Simulation summary

When cubic F6 Hg1 K1 Li1 Rb1 (F-43m) is calculated with PBEsol, the density is 4.998 g/cm³, the mean distance to the nearest neighbour is 2.229 Å, the lattice constant a is 8.401 Å, the mean distance from Rb to its 12 nearest neighbours is 2.971 Å and the mean distance from K to its 12 nearest neighbours is 2.971 Å.

When orthorhombic intermetallic La3Pd2Pt2Ga4 (Immm) is calculated with optB88-vdW, the computed band gap is 0.00 eV.

We ran LDA on a (110) slab of cubic rhodium platinum germanide (RhPtGe) (F-43m) (6.1 Å film) and found that its density of states within about 0.2 eV of the Fermi level is 0.872 states/eV per atom.

When hexagonal zirconium iron antimonide (ZrFeSb) (P6_3mc) is calculated with PBEsol, the lowest optical phonon at the zone centre (negative if imaginary) is 118.7 cm⁻¹.

We ran PBEsol on a (101) slab of tetragonal intermetallic Nb4VRu (P4/mmm) (9.0 Å film) and found that its surface energy is 2.83 J/m².

When a neutral B interstitial in Ga4BAs5 (I-4) (40-atom cell, from the pure elements) is calculated with r2SCAN (remark: doubtful), the formation energy is 3.28 eV.

When a V_Ga (q = 0) center in tetragonal iron iridium gallium germanide (Fe4Ir2GaGe) (P-4m2) (32-atom cell) is calculated with r2SCAN, the density of states within about 0.4 eV of the Fermi level is 0.543 states/eV per atom, the spin polarisation near the Fermi level is -37.92 %, the net spin moment of the cell is 45.01 μB and the largest spin moment on one atom is 3.034 μB.

When La4YSe5 (I4/m) is calculated with HSE12s, the computed band gap is 0.00 eV.

When orthorhombic ordered Sn0.2Si0.8 (Imma) is calculated with LDA, the computed gap between filled and empty levels is 0.018 eV.

When Zr6CoSn2 (P-62m) is calculated with LDA, the density of states within about 0.4 eV of the Fermi level is 1.071 states/eV per atom.

When a (10-10) slab of trigonal francium thorium iodide (Fr2ThI6) (P-3m1) (14.5 Å film) is calculated with GAM, the electron affinity is 3.03 eV.

When a Pt_In center in rock-salt InTe (1 in 16) is calculated with r²SCAN+SOC (remark: doubtful: it includes the strain energy of another functional's geometry), the substitution energy is 0.69 eV.

We ran HSE06 on a sheet of HPbOI (C2/m) (2 layers) and found that its computed smallest direct gap is 3.000 eV.

We ran HISS on tetragonal As1 Cs2 Sb1 Sr2 (P4mm) and found that its computed widest gap near the Fermi level is 1.996 eV and its computed gap between filled and empty levels is 1.996 eV.

We ran vdW-DF2 on a sheet of LiSnBr3 (Cmc21) (1 layer) and found that its electron affinity is 4.42 eV.

We ran PBEsol on monoclinic barium platinum sulfide (Ba6PtS5) (C2/m) (remark: doubtful) and found that its hole mass (harmonic mean over directions) is 1.001 m_e.

We ran PBEsol on a (110) slab of tetragonal intermetallic Hf2NbAg (P4/mmm) (9.5 Å film) and found that its work function is 4.25 eV.

We ran r²SCAN+rVV10 on a two-dimensional (2D) nanosheet of monoclinic ordered Hf0.5Ti0.5S2 (C2/m) (2 layers) and found that its ionization potential is 6.41 eV.

When an Au_Cd center (site 2 of 2) in orthorhombic ordered Cd0.75Hg0.25Te (Pmm2) (1 in 12) is calculated with HSE06, the computed widest gap near the Fermi level is 0.820 eV and the computed gap between filled and empty levels is 0.000 eV. Experiment gives Cd0.75Hg0.25Te (alloy, F-43m) an optical gap of 1.15 eV (film, electrodeposited as x = 0.72, annealed at 300 C with Hg loss, optical absorption).

When a sheet of FeTa2S6 (C2/m) (1 layer) is calculated with SCAN+rVV10 (remark: doubtful), the work function is 5.57 eV.

When a (10-11) slab of rhombohedral palladium telluride (Pd3Te4) (R-3m) (10.5 Å film) is calculated with r2SCAN, the surface energy is 0.63 J/m².

We ran r2SCAN on a (101) slab of tetragonal beryllium copper iodide (BeCu2I4) (I-42m) (10.5 Å film) and found that its computed band gap is 3.11 eV.

We ran PBEsol+DMFT on a N_O center (site 3 of 3) in triclinic copper titanium oxide (CuTiO3) (P-1) (1 in 18) and found that its largest lasting moment of a d shell in the paramagnet is 0.846 μB and its largest instantaneous moment of a d shell is 0.945 μB.

When a neutral Ca-on-In antisite in CaCu4In (F-43m) (24-atom cell) is calculated with LDA, the density of states within about 0.4 eV of the Fermi level is 0.379 states/eV per atom.